DFT results

gaseous PMe2(iPr), name: isopropyldimethylphosphine by CCSD(T)//ωB97X-D3(BJ) -> vertical ionisation energy (VIE) 8.42 eV